r2SCAN gives Zn4AuSc [P6/mmm, #191] a density of states at the Fermi level with spin-orbit coupling of 0.26 per eV per atom.
r2SCAN+rVV10 predicts that Pa2ScRb3Te6 [C2/m, #12] has a density of states at the Fermi level with spin-orbit coupling of 0.61 per eV per atom.
r2SCAN predicts that Ni2LaSbN [Cmcm, #63] has a density of states at the Fermi level with spin-orbit coupling of 0.68 per eV per atom.
r2SCAN predicts that NpFe2Si2 [I4/mmm] has a density of states at the Fermi level with spin-orbit coupling of 0.54 per eV per atom.
r2SCAN predicts that Fe4Ni5Pt2 [C2/m] has a density of states at the Fermi level with spin-orbit coupling of 0.73 per eV per atom and a cohesive energy per atom with spin-orbit coupling (SOC) of 4.79 eV atom⁻¹.
r2SCAN predicts that InThH [Cmcm, #63] has a density of states at the Fermi level with spin-orbit coupling of 0.30 per eV per atom.
r2SCAN gives Mo3Ta [Cmmm, #65] a density of states at the Fermi level with spin-orbit coupling of 0.47 per eV per atom.
r2SCAN+rVV10 gives BiSb7 [Pm] a density of states at the Fermi level with spin-orbit coupling of 0.07 per eV per atom.
r2SCAN predicts that In4Pt3Ba [P4/mmm, #123] has a density of states at the Fermi level with spin-orbit coupling of 0.50 per eV per atom.
r2SCAN gives Sn3Rh5 [Cmmm, #65] a density of states at the Fermi level with spin-orbit coupling of 0.58 per eV per atom.
r2SCAN gives IrRhGe4 [C2/c, #15] a density of states at the Fermi level with spin-orbit coupling of 0.40 per eV per atom.
r2SCAN gives RbRhNp2S4 [Cmcm] a density of states at the Fermi level with spin-orbit coupling of 0.37 per eV per atom.
r2SCAN predicts that SrCaAu2Ga2 [P-3m1] has a density of states at the Fermi level with spin-orbit coupling of 0.51 per eV per atom.
r2SCAN gives Th5CeN6 [C2/m, #12] a density of states at the Fermi level with spin-orbit coupling of 0.49 per eV per atom.
r2SCAN predicts that AuCuTi4 [P4/mmm, #123] has a density of states at the Fermi level with spin-orbit coupling of 0.47 per eV per atom.
r2SCAN gives Zr5GeBi3 [P63/mcm] a density of states at the Fermi level with spin-orbit coupling of 0.57 per eV per atom.
r2SCAN predicts that PaRu3Ga2 [P-3m1] has a density of states at the Fermi level with spin-orbit coupling of 0.35 per eV per atom.
r2SCAN+rVV10 predicts that Bi2In2Ca [Cmcm, #63] has a density of states at the Fermi level with spin-orbit coupling of 0.43 per eV per atom.
r2SCAN gives Ga3IrZr3Ge2 [P-62m, #189] a density of states at the Fermi level with spin-orbit coupling of 0.59 per eV per atom.
r2SCAN predicts that Nb3Ti2Hf [P-1, #2] has a density of states at the Fermi level with spin-orbit coupling of 1.33 per eV per atom and a cohesive energy per atom with spin-orbit coupling (SOC) of 5.68 eV atom⁻¹.
r2SCAN gives Am2PN4 [Pnma] a density of states at the Fermi level with spin-orbit coupling of 0.64 per eV per atom.
r2SCAN gives SnCuLa [F-43m, #216] a density of states at the Fermi level with spin-orbit coupling of 0.07 per eV per atom.
r2SCAN gives Ca2AuAl [Amm2] a density of states at the Fermi level with spin-orbit coupling of 0.72 per eV per atom.
r2SCAN predicts that Au2Cu3Ge [Cmmm, #65] has a density of states at the Fermi level with spin-orbit coupling of 0.29 per eV per atom.
r2SCAN predicts that Zn6IrMg2 [P42/mnm, #136] has a density of states at the Fermi level with spin-orbit coupling of 0.25 per eV per atom and a cohesive energy per atom with spin-orbit coupling (SOC) of 2.21 eV atom⁻¹.
r2SCAN+rVV10 predicts that BiLa4AsSe2 [P2/m, #10] has a density of states at the Fermi level with spin-orbit coupling of 0.43 per eV per atom.
r2SCAN gives Y2RuPt3Si4 [P-4m2] a density of states at the Fermi level with spin-orbit coupling of 0.29 per eV per atom and a cohesive energy per atom with spin-orbit coupling (SOC) of 5.98 eV atom⁻¹.
r2SCAN predicts that Au3Ca2Ge2 [C2/m, #12] has a density of states at the Fermi level with spin-orbit coupling of 0.31 per eV per atom.
r2SCAN+rVV10 predicts that Pu2HBr3 [C2/m] has a density of states at the Fermi level with spin-orbit coupling of 0.60 per eV per atom.
r2SCAN gives Nb2GeSiSb2 [P-4m2, #115] a density of states at the Fermi level with spin-orbit coupling of 0.17 per eV per atom.
r2SCAN+rVV10 predicts that Bi6Au2Pd [P21/c, #14] has a density of states at the Fermi level with spin-orbit coupling of 0.50 per eV per atom.
r2SCAN gives Pd9Cr2Sb [P4/mmm, #123] a density of states at the Fermi level with spin-orbit coupling of 0.92 per eV per atom.